DFT results

Ag<sub>3</sub>Ti<sub>2</sub> [C2/m] by PBEsol → spin polarization around the Fermi energy 22.53 %, modulus of rigidity (Hill average) 41.09 GPa, modulus of elasticity (Hill average) 111.0 GPa, Hill-averaged Poisson ratio 0.350, polycrystalline longitudinal sound velocity 4.604 km s⁻¹, polycrystalline transverse sound velocity 2.209 km s⁻¹